Calculated properties

(010) In4AlAs5 surface in Cm, 8.6 Å film by GGA-PBE → surface energy 0.5 J/m2
LiFeN in P63mc, (11-20) surface, 7.3 Å film by PW91 (remark: doubtful: it includes the strain energy of another functional's geometry) → surface energy 1.8 J/m2
(010) Au2O3 surface in Fdd2, 9.6 Å film by GGA-PBEsol → surface energy 1.3 J/m2
WN in P63mc, (10-10) surface, 10.0 Å film by GGA-PBEsol → surface energy 1.4 J/m2
LiNbO3-type ZnGeO3 in R3c, (11-20) surface, 5.0 Å film by PET-OMAD-S (machine-learned potential) → surface energy 1.1 J/m2
(11-20) Mg2AsCl surface in R3m, 10.9 Å film by SCAN (remark: doubtful: it includes the strain energy of another functional's geometry) → surface energy 0.0 J/m2
(010) Sr2CuO3 surface in Immm, 8.0 Å film by MACE-MPA-0 (machine-learned potential) → surface energy 0.9 J/m2
(110) ferroelectric NaNO2 surface, 14.8 Å film by GGA-PBEsol → surface energy 0.1 J/m2
(10-10) Co2NiSi6 surface in P-3m1, 6.5 Å film by GGA-PBE (remark: doubtful: it includes the strain energy of another functional's geometry) → surface energy 1.8 J/m2
(001) PtNi3 surface in C2/m, 8.5 Å film by MEAM (force field) → surface energy 1.7 J/m2
SiO2 in I-4, (110) surface, 6.3 Å film by Vashishta (force field) → surface energy 0.3 J/m2 [experiment: SiO2 (amorphous): mean surface energy 0.26 J/m² (siloxane (Si-O-Si) surface)]
rock-salt KCl in Fm-3m, (110) surface, 6.8 Å film by PBE+D3(BJ)-ATM → surface energy 0.4 J/m2 [experiment: KCl (Fm-3m): mean surface energy 0.11 J/m² (298 K)]
(111) Au surface in Im-3m, 3.7 Å film by GGA-PBEsol → surface energy 1.3 J/m2 [experiment: Au (Fm-3m): mean surface energy 1.35 J/m² (solid-vapor interface)]
(010) brookite TiO2 surface in Pbca, 4.6 Å film by PET-MAD-S 1.6 (machine-learned potential) → surface energy 0.9 J/m2 [experiment: TiO2 (brookite, Pbca): mean surface energy 1 J/m² (calorimetry)]
PdHfO3 in R-3, (11-20) surface, 8.2 Å film by GGA-PBE (remark: doubtful: the cells may differ in a second way, such as a distortion that only some of them made, so their differences needn't come from the stated change) → surface energy -0.1 J/m2
(11-20) MgCdAsCl surface in P3m1, 8.8 Å film by PET-OMAD-S (machine-learned potential) → surface energy 0.2 J/m2
(0001) hexagonal Gd2O3 surface, 6.0 Å film by rigid-ion Morse (force field) → surface energy 0.6 J/m2
(010) NbVO5 surface in Cm, 3.7 Å film by GGA-PBEsol → surface energy 0.5 J/m2
(100) FeCo4 surface in C2/m, 3.6 Å film by PET-OMat-S (machine-learned potential) → surface energy 2.5 J/m2
(001) Hf2Ti3N5 surface in Immm, 7.6 Å film by PET-OMAD-S (machine-learned potential) → surface energy 2.8 J/m2
MoCo3 in Pm-3m, (111) surface, 6.1 Å film by PET-OMat-S (machine-learned potential) → surface energy 2.4 J/m2
(11-20) wurtzite InAs surface in P6_3mc, 4.3 Å film by GGA-PBE (remark: doubtful: it includes the strain energy of another functional's geometry) → surface energy 0.4 J/m2 [experiment: InAs (F-43m): surface energy 0.43 J/m² (single crystal, (110) face, indentation)]
(110) ScTaFe2 surface in Fm-3m, 6.4 Å film by PET-OMat-S (machine-learned potential) → surface energy 2.2 J/m2
(100) Ir3Rh surface in I4/mmm, 7.6 Å film by GGA-PBE (remark: doubtful: it includes the strain energy of another functional's geometry) → surface energy 2.8 J/m2